With PBE+U, we obtain for triclinic FeCo2WO6 in P1, No. 1 a net moment of 1.00 μB per atom.